Computed values

With HSE06, we obtain for La<sub>4</sub>MgTi<sub>3</sub>O<sub>12</sub> (lanthanum magnesium titanium oxide) (space group P-1) a theoretical electronic band gap of 1.50 eV.
Calculations on KLu2F7 (space group Cmmm) with r²SCAN yield an electron band mass of 0.58 m_0.
With HSE06, we obtain for Ac2CoRhO6 (space group P21/c) a theoretical electronic band gap of 1.10 eV.
With r²SCAN+rVV10 shifted to the HSE06 gap, we obtain for Rb<sub>2</sub>KIrBr<sub>6</sub> (rubidium potassium iridium bromide) (space group Fm-3m) a static refractive index n(0) of 1.84, an ε<sub>∞</sub> of 3.37, an index of refraction n for 589 nm light of 1.88, an Abbe number of 24, a direct absorption onset at α = 1 μm⁻¹ of 3.52 eV and a theoretical offset of the absorption onset above the band gap of 0.46 eV.